Calculated properties

## MnFeH₄ (P1)
DFT-r2SCAN results
average volume per atom: 6.9 Å^3/atom